1. 4H-SiC, C-site Cl neighboring a C-on-Si antisite defect, 4H polytype, charge 0, spin 1/2, on the hexagonal site of C and the quasi-cubic site of Si, about Cs symmetry, nucleus: C with 4 Si at 1.83 to 1.91 Å, 1.83 Å from the atom with the most spin, mean of 2 alike: r²SCAN on HSE06 geometries (remark: in a test radical the isotropic part was over 25% off the all-electron value) isotropic ¹³C hyperfine coupling constant 27.1 MHz, dipolar part of the ¹³C hyperfine interaction, (A∥ − A_iso)/2 2.20 MHz
2. diamond (C), substitutional O neighboring substitutional Al, charge 0, spin 1/2, about Cs symmetry, nucleus: C with 4 C at 1.50 to 1.55 Å, 1.5 Å from the atom with the most spin: PBEsol on HSE06 geometries isotropic ¹³C hyperfine coupling constant -16.6 MHz, dipolar part of the ¹³C hyperfine interaction, (A∥ − A_iso)/2 -1.03 MHz, atomic spin population (Voronoi partitioning) 0.001 electrons